First-principles data

| Compound | Space group | System | Method | Remark | Result |
|---|---|---|---|---|---|
| Hf5Zr3C8 | P3m1 | neutral C vacancy (site 8 of 8), 48-atom cell | HSEsol | - | D(E) averaged from about 0.4 eV below to about 0.4 eV above E<sub>F</sub> 0.194 states/eV per atom |
| AlPtCoTi | I-4m2 | - | DFT-PBEsol | doubtful: the average over energy may be far from the value at the Fermi level itself, and can even change the other way | D(E) averaged from about 0.4 eV below to about 0.4 eV above E<sub>F</sub> 0.624 states/eV per atom |
| Rh<sub>3</sub>Hf<sub>2</sub>Y | P4/mmm | neutral Rh antisite on the Hf site, 24-atom cell | DFT-HSE06 | - | D(E) averaged from about 0.4 eV below to about 0.4 eV above E<sub>F</sub> 0.506 states/eV per atom |
| Ca2Mg3Ga | R-3m | neutral Ga-on-Mg antisite, 24-atom cell | DFT-PBEsol | - | D(E) averaged from about 0.4 eV below to about 0.4 eV above E<sub>F</sub> 0.595 states/eV per atom |
| UPtIn | P-62m | - | DFT-PBEsol | - | D(E) averaged from about 0.4 eV below to about 0.4 eV above E<sub>F</sub> 2.126 states/eV per atom; spin polarization around the Fermi energy 74.24 %; largest on-site spin moment 1.926 μB |
| Nb<sub>2</sub>Ba<sub>3</sub>NaO<sub>9</sub> | P-3m1 | N atom occupying an O lattice site (next to 2 Nb), 1 in 18 | SG4 | - | D(E) averaged from about 0.4 eV below to about 0.4 eV above E<sub>F</sub> 0.458 states/eV per atom |
| Rh<sub>3</sub>IrCa<sub>2</sub> | R-3m | neutral Ir monovacancy, 24-atom cell | DFT-PBEsol | doubtful: the average over energy may be far from the value at the Fermi level itself, and can even change the other way | D(E) averaged from about 0.4 eV below to about 0.4 eV above E<sub>F</sub> 1.021 states/eV per atom |
| Ti2AlC MAX phase | P63/mmc | - | DFT-r2SCAN | - | D(E) averaged from about 0.4 eV below to about 0.4 eV above E<sub>F</sub> 0.364 states/eV per atom |